First-principles data

compound, symmetry, system, method, result
ZnGeAs0.75P1.25, I-42d, random alloy, r²SCAN, mixing energy 5.4 meV/atom; interaction parameter 0.046 eV per shared site; density 4.64 g/cm³; volume above Vegard's law -0.1 %
GdTixCr1−xO3 (x = 0.25), Pnma, configurationally random alloy, r2SCAN+U, mixing energy 4.7 meV/atom; interaction parameter 0.125 eV per shared site; net spin moment 0.00 μB/atom; density 7.49 g/cm³; volume above Vegard's law 0.1 %
Cu0.267Pd0.733RhO2, R-3m, random alloy, r²SCAN, mixing energy 15.1 meV/atom; interaction parameter 0.309 eV per shared site; net spin moment 0.01 μB/atom; density 7.98 g/cm³; volume above Vegard's law 0.2 %
CuGa(Te1−xSx)2 (x = 0.25), I-42d, configurationally random alloy, r2SCAN+rVV10, mixing energy 37.4 meV/atom; interaction parameter 0.399 eV per shared site; density 5.76 g/cm³; volume above Vegard's law 0.0 %
Co2MnGe0.25Ga0.75, Fm-3m, random alloy, r²SCAN, mixing energy -5.6 meV/atom; interaction parameter -0.120 eV per shared site; net spin moment 1.12 μB/atom; density 8.83 g/cm³; volume above Vegard's law -0.1 %
CdxMg1−xSe (x = 0.636), P63mc, configurationally random alloy, r2SCAN+rVV10, mixing energy 2.5 meV/atom; interaction parameter 0.021 eV per shared site; density 4.81 g/cm³; volume above Vegard's law -0.1 %
TixSn1−xS2 (x = 0.25), Fd-3m, configurationally random alloy, r²SCAN, mixing energy 34.1 meV/atom; interaction parameter 0.545 eV per shared site; density 4.00 g/cm³; volume above Vegard's law 0.9 %
IrAl1−xYx (x = 0.5), Pm-3m, configurationally random alloy, r²SCAN, mixing energy 165.9 meV/atom; interaction parameter 1.327 eV per shared site; net spin moment 0.00 μB/atom; density 12.41 g/cm³; volume above Vegard's law 1.9 %
Sc0.125Y0.875VO4, I41/amd, random alloy, r²SCAN, mixing energy 4.3 meV/atom; interaction parameter 0.234 eV per shared site; density 4.19 g/cm³; volume above Vegard's law 0.0 %
CdxZn1−xGeAs2 (x = 0.375), I-42d, configurationally random alloy, r2SCAN+rVV10, mixing energy 7.7 meV/atom; interaction parameter 0.131 eV per shared site; density 5.46 g/cm³; volume above Vegard's law 0.0 %
ZnSe1−xSx (x = 0.255), F-43m, configurationally random alloy, r²SCAN, mixing energy 5.9 meV/atom; interaction parameter 0.062 eV per shared site; density 5.02 g/cm³; volume above Vegard's law -0.1 %
In2Si0.7Ge1.3O7, C2/m, configurationally random alloy, r²SCAN, mixing energy 3.2 meV/atom; interaction parameter 0.077 eV per shared site; density 5.46 g/cm³; volume above Vegard's law -0.2 %
Ba0.733Sr0.267S3, P-421m, random alloy, r2SCAN+rVV10, mixing energy 3.2 meV/atom; interaction parameter 0.066 eV per shared site; density 3.82 g/cm³; volume above Vegard's law 0.2 %
Sr2V0.375Sn0.625O4, I4/mmm, random alloy, r2SCAN+U, mixing energy 6.2 meV/atom; interaction parameter 0.186 eV per shared site; net spin moment 0.00 μB/atom; density 5.51 g/cm³; volume above Vegard's law 0.3 %
SrSixGe1−xO3 (x = 0.875), C2/c, configurationally random alloy, r²SCAN, mixing energy 1.3 meV/atom; interaction parameter 0.060 eV per shared site; density 3.74 g/cm³; volume above Vegard's law 0.0 %
Cu0.333Ag2.667PSe4, Pmn21, random alloy, r²SCAN, mixing energy 5.0 meV/atom; interaction parameter 0.135 eV per shared site; density 5.66 g/cm³; volume above Vegard's law 0.5 %
ZrxHf1−xGe2 (x = 0.5), Cmcm, configurationally random alloy, r²SCAN, mixing energy -0.2 meV/atom; interaction parameter -0.003 eV per shared site; density 8.60 g/cm³; volume above Vegard's law 0.0 %
SrxBa1−xWO4 (x = 0.1), I41/a, configurationally random alloy, r²SCAN, mixing energy 2.3 meV/atom; interaction parameter 0.151 eV per shared site; density 6.33 g/cm³; volume above Vegard's law 0.0 %
AgGa(Te1−xSx)2 (x = 0.625), I-42d, configurationally random alloy, r2SCAN+rVV10, mixing energy 34.6 meV/atom; interaction parameter 0.295 eV per shared site; density 5.38 g/cm³; volume above Vegard's law -0.6 %
CdSe1−xSx (x = 0.743), F-43m, configurationally random alloy, r2SCAN+rVV10, mixing energy 2.9 meV/atom; interaction parameter 0.030 eV per shared site; density 5.03 g/cm³; volume above Vegard's law -0.1 %
LaTiCrAl20, Fd-3m, configurationally random alloy, r²SCAN, mixing energy 4.4 meV/atom; interaction parameter 0.203 eV per shared site; net spin moment 0.06 μB/atom; density 3.36 g/cm³; volume above Vegard's law 0.0 %
(VxAl1−x)2O3 (x = 0.125), R-3c, configurationally random alloy, r2SCAN+U, mixing energy 19.4 meV/atom; interaction parameter 0.443 eV per shared site; density 4.11 g/cm³; volume above Vegard's law 0.3 %
Mo(S1−xTex)2 (x = 0.75), P63/mmc, configurationally random alloy, r2SCAN+rVV10, mixing energy 22.5 meV/atom; interaction parameter 0.180 eV per shared site; density 6.97 g/cm³; volume above Vegard's law 2.1 %
Zr1−xMgx (x = 0.25), P63/mmc, configurationally random alloy, r²SCAN, mixing energy 38.7 meV/atom; interaction parameter 0.206 eV per shared site; density 5.38 g/cm³; volume above Vegard's law -1.1 %
LaVxSc1−xO3 (x = 0.625), P21/c, configurationally random alloy, r2SCAN+U, mixing energy 6.7 meV/atom; interaction parameter 0.143 eV per shared site; density 6.21 g/cm³; volume above Vegard's law 0.2 %
Cu2ZnSi0.625Ge0.375S4, Pmn21, configurationally random alloy, r²SCAN, mixing energy 0.8 meV/atom; interaction parameter 0.028 eV per shared site; density 4.18 g/cm³; volume above Vegard's law 0.0 %
Nb3Te0.25Pb0.75, Pm-3n, random alloy, r²SCAN, mixing energy -17.9 meV/atom; interaction parameter -0.382 eV per shared site; net spin moment 0.00 μB/atom; density 10.21 g/cm³; volume above Vegard's law 0.0 %
MoxMn1−xTe2 (x = 0.65), P63/mmc, configurationally random alloy, r2SCAN+rVV10, mixing energy 72.1 meV/atom; interaction parameter 0.950 eV per shared site; density 7.14 g/cm³; volume above Vegard's law -1.2 %
CaV0.5Cr1.5O4, P21/c, random alloy, r2SCAN+U, mixing energy 1.4 meV/atom; interaction parameter 0.026 eV per shared site; density 4.76 g/cm³; volume above Vegard's law 0.0 %
GdVxGa1−xO3 (x = 0.625), Pnma, configurationally random alloy, r2SCAN+U, mixing energy 1.9 meV/atom; interaction parameter 0.041 eV per shared site; net spin moment 1.15 μB/atom; density 7.65 g/cm³; volume above Vegard's law 0.1 %
La0.25Y0.75ScO3, Pnma, random alloy, r²SCAN, mixing energy 8.9 meV/atom; interaction parameter 0.239 eV per shared site; density 5.15 g/cm³; volume above Vegard's law 0.2 %
NbxAl1−xB2 (x = 0.5), P6/mmm, configurationally random alloy, r²SCAN, mixing energy 5.3 meV/atom; interaction parameter 0.064 eV per shared site; density 5.09 g/cm³; volume above Vegard's law 0.3 %